MgCaSe$_{2}$ (P4/mmm) | r2SCAN shifted to the HSE06 gap | n(0) 2.39 | clamped-ion dielectric permittivity ε(∞) 5.72 | refractive index at a wavelength of 589 nm 2.56 | long-wavelength birefringence 0.002 | birefringence at a wavelength of 589 nm 0.004 | absorption threshold for vertical transitions at α = 1 μm⁻¹ 2.35 eV
natisite-type TiLi$_{2}$GeO$_{5}$ | r2SCAN shifted to the HSE06 gap | n(0) 1.83 | clamped-ion dielectric permittivity ε(∞) 3.35 | refractive index at a wavelength of 589 nm 1.86 | long-wavelength birefringence 0.081 | birefringence at a wavelength of 589 nm 0.084 | Abbe number V$_{d}$ 42
VAl$_{2}$Ac$_{3}$O$_{9}$ (P$\bar{3}$m1) | r2SCAN+U shifted to the HSE06 gap | n(0) 2.02 | clamped-ion dielectric permittivity ε(∞) 4.07 | refractive index at a wavelength of 589 nm 2.05 | long-wavelength birefringence 0.009 | birefringence at a wavelength of 589 nm 0.015 | Abbe number V$_{d}$ 43
Ga$_{2}$K$_{2}$Se$_{3}$ (C2/m) | r2SCAN+rVV10 shifted to the HSE06 gap | n(0) 2.34 | clamped-ion dielectric permittivity ε(∞) 5.48 | refractive index at a wavelength of 589 nm 2.57 | long-wavelength birefringence 0.047 | birefringence at a wavelength of 589 nm 0.130 | absorption threshold for vertical transitions at α = 1 μm⁻¹ 2.22 eV
InO$_{2}$H (Pnnm) | r2SCAN shifted to the HSE06 gap | n(0) 1.91 | clamped-ion dielectric permittivity ε(∞) 3.64 | refractive index at a wavelength of 589 nm 1.94 | long-wavelength birefringence 0.024 | birefringence at a wavelength of 589 nm 0.029 | Abbe number V$_{d}$ 34
ZnSb2O(PO4)2 (P212121) | r2SCAN shifted to the HSE06 gap | n(0) 1.78 | clamped-ion dielectric permittivity ε(∞) 3.16 | refractive index at a wavelength of 589 nm 1.81 | long-wavelength birefringence 0.044 | birefringence at a wavelength of 589 nm 0.048 | Abbe number V$_{d}$ 37
Cs2K3AuP2 (P63/mmc) | r2SCAN+rVV10 shifted to the HSE06 gap | n(0) 2.51 | clamped-ion dielectric permittivity ε(∞) 6.32 | refractive index at a wavelength of 589 nm 2.64 | long-wavelength birefringence 0.671 | birefringence at a wavelength of 589 nm 0.582 | absorption threshold for vertical transitions at α = 1 μm⁻¹ 1.52 eV
EuNd$_{3}$O$_{4}$Cl$_{4}$ (Pmm2) | r2SCAN shifted to the HSE06 gap | n(0) 1.93 | clamped-ion dielectric permittivity ε(∞) 3.74 | refractive index at a wavelength of 589 nm 1.98 | long-wavelength birefringence 0.079 | birefringence at a wavelength of 589 nm 0.118 | Abbe number V$_{d}$ 16
Ba$_{2}$Ge$_{5}$N$_{8}$ (Pmn2$_{1}$) | r2SCAN shifted to the HSE06 gap | n(0) 2.18 | clamped-ion dielectric permittivity ε(∞) 4.77 | refractive index at a wavelength of 589 nm 2.25 | long-wavelength birefringence 0.046 | birefringence at a wavelength of 589 nm 0.051 | Abbe number V$_{d}$ 26
K3MnO4 (I-42m) | r2SCAN+U shifted to the HSE06 gap | n(0) 1.72 | clamped-ion dielectric permittivity ε(∞) 2.95 | refractive index at a wavelength of 589 nm 1.76 | long-wavelength birefringence 0.008 | birefringence at a wavelength of 589 nm 0.010 | Abbe number V$_{d}$ 23
TlZr2TaO8 (Cmmm) | r2SCAN shifted to the HSE06 gap | n(0) 2.16 | clamped-ion dielectric permittivity ε(∞) 4.65 | refractive index at a wavelength of 589 nm 2.22 | long-wavelength birefringence 0.116 | birefringence at a wavelength of 589 nm 0.128 | Abbe number V$_{d}$ 25
PdCo$_{2}$Cs$_{2}$Se$_{4}$ (Fmmm) | r2SCAN+rVV10 shifted to the HSE06 gap | n(0) 2.63 | clamped-ion dielectric permittivity ε(∞) 6.92 | refractive index at a wavelength of 589 nm 3.61 | long-wavelength birefringence 0.310 | birefringence at a wavelength of 589 nm 1.485 | absorption threshold for vertical transitions at α = 1 μm⁻¹ 2.01 eV
HgMg$_{3}$S$_{4}$ (P$\bar{4}$3m) | r2SCAN shifted to the HSE06 gap | n(0) 2.14 | clamped-ion dielectric permittivity ε(∞) 4.60 | refractive index at a wavelength of 589 nm 2.26 | Abbe number V$_{d}$ 12 | absorption threshold for vertical transitions at α = 1 μm⁻¹ 2.99 eV | calculated energy difference ΔE (absorption onset minus band gap) 0.01 eV
CaNaCl$_{3}$ (R$\bar{3}$) | r2SCAN+rVV10 shifted to the HSE06 gap | n(0) 1.63 | clamped-ion dielectric permittivity ε(∞) 2.66 | refractive index at a wavelength of 589 nm 1.65 | long-wavelength birefringence 0.008 | birefringence at a wavelength of 589 nm 0.009 | Abbe number V$_{d}$ 47
orthorhombic perovskite OsNaO$_{3}$ | r2SCAN shifted to the HSE06 gap | n(0) 3.28 | clamped-ion dielectric permittivity ε(∞) 10.8 | refractive index at a wavelength of 589 nm 5.49 | long-wavelength birefringence 0.041 | birefringence at a wavelength of 589 nm 0.274 | absorption threshold for vertical transitions at α = 1 μm⁻¹ 1.98 eV
CoSbP (P2$_{1}$/c) | r2SCAN shifted to the HSE06 gap | n(0) 4.85 | clamped-ion dielectric permittivity ε(∞) 23.5 | refractive index at a wavelength of 589 nm 5.57 | long-wavelength birefringence 0.218 | birefringence at a wavelength of 589 nm 0.401 | absorption threshold for vertical transitions at α = 1 μm⁻¹ 1.02 eV